We ran PBEsol on hexagonal close-packed La (remark: doubtful) and found that its average Fermi velocity is 3.382 10⁵ m/s.
When LaPb₂ in P6/mmm is calculated with PBE (remark: doubtful), the average Fermi velocity is 4.826 10⁵ m/s.
We ran RPBE on L11 NiCu in R-3m and found that its average Fermi velocity is 3.572 10⁵ m/s.
We ran AM05 on B2 ZnAu in Pm-3m (remark: doubtful) and found that its average Fermi velocity is 15.06 10⁵ m/s.
We ran PBE+D3(BJ) on fcc Ag and found that its average Fermi velocity is 14.37 10⁵ m/s.
When MnTe in P63/mmc (+2.25% shear strain between [11-20] and [0001]) is calculated with PBEsol, the average Fermi velocity is 3.430 10⁵ m/s, the largest atomic spin magnetic moment is 3.743 μB, the strain energy per atom is 1.066 meV per atom and the shear stress τ is 0.721 GPa. As measured, unstrained MnTe (NiAs type, P63/mmc) has an ordered moment of 5 μB (for Mn).
When WCoPtNi in Pmmm (cell parameters taken from FeCoPtNi) is calculated with PBEsol (remark: doubtful), the average Fermi velocity is 2.421 10⁵ m/s.
We ran PBE on LaHg₂ in P6/mmm (remark: doubtful) and found that its average Fermi velocity is 5.557 10⁵ m/s.
We ran rev-vdW-DF2 on δ-TaN in Fm-3m and found that its average Fermi velocity is 10.11 10⁵ m/s.
We ran rev-vdW-DF2 on Sn₂CGe in P-6m2 (remark: doubtful) and found that its average Fermi velocity is 4.579 10⁵ m/s.
When CdPbAs₂ in P-4m2 is calculated with PBE, the average Fermi velocity is 4.009 10⁵ m/s, the GH is 16.62 GPa, the aggregate Young's modulus Y (VRH) is 44.10 GPa, the stiffness matrix element C11 is 66.57 GPa, the stiffness matrix element C12 is 26.26 GPa and the stiffness matrix element C13 is 35.05 GPa.
We ran WC on AuAg₃ in Cmmm (remark: doubtful) and found that its average Fermi velocity is 11.40 10⁵ m/s.
When Mo₂RhPt in Pmm2 is calculated with RPBE (remark: doubtful), the average Fermi velocity is 4.186 10⁵ m/s.
We ran r2SCAN on SiSn in Pm-3m and found that its average Fermi velocity is 14.08 10⁵ m/s and its relative energy E_rel (reference: Cm structure) is 556.1 meV per atom.
When HfZrN2 in P-6m2 is calculated with PBEsol (remark: doubtful), the average Fermi velocity is 4.806 10⁵ m/s.
We ran PW91 on Hf₂AgCd in P4mm (+3% isotropic strain within the (001) plane) and found that its average Fermi velocity is 5.281 10⁵ m/s, its strain energy per atom is 9.641 meV per atom and its average of the two in-plane principal stresses (tension taken as positive) is 2.506 GPa.